Simulation summary

dissociation of adsorbed CH2OH into adsorbed HCHO and H on Ru(10-11) | RPBE//rev-vdW-DF2 | activation barrier relative to the adsorbed reactant: 0.66 eV